We ran r²SCAN, from the optical spectrum on Y3Cu4Si4 [Immm, No. 71] and found that its plasma frequency of the conduction electrons is 3.14 eV.
We ran r²SCAN+rVV10 on LuGaO3 [P63cm, No. 185] and found that its average volume per atom is 11.7 Å³ per atom.
When Ga3AlP4 [I-42m, No. 121] is calculated with HSE06, the computed direct band gap is 2.30 eV and the computed band gap including spin-orbit coupling is 2.25 eV.
We ran r²SCAN+DMFT at 600 K with a fixed double counting on MgFe2 [Fd-3m, No. 227] (double counting: fixed, bands: r2scan, kelvin: 600, wavelength: 5000) and found that its PM-phase bandgap E_g in the DMFT calculation of optical spectra is 0.0 eV, its DMFT reflectance at 5000 nm is 86 %, its DMFT absorption coefficient at 5000 nm is 32.3 per μm, its ratio of DMFT to DFT optical spectral weight up to 0.5 eV is 92 %, its solar absorptance α_s of a planar surface (DMFT) is 34.3 % and its light transmittance τ_v (metal film, thickness 10 nm, DMFT) is 25 %.
When CsLuZnTe3 [Cmcm, No. 63] is calculated with r²SCAN+rVV10, the bulk modulus B_0 is 24 GPa.
We ran r²SCAN on Zr4InC2 [Cmcm, No. 63] and found that its magnetization M is 0.00 μB/atom.
When LiCaBi [Pnma] is calculated with G0W0 with spin-orbit coupling, the computed bandgap energy is 1.02 eV.
We ran r²SCAN on NbCuSi (013) [Pnma, No. 62] and found that its surface energy γ is 2.24 J/m^2.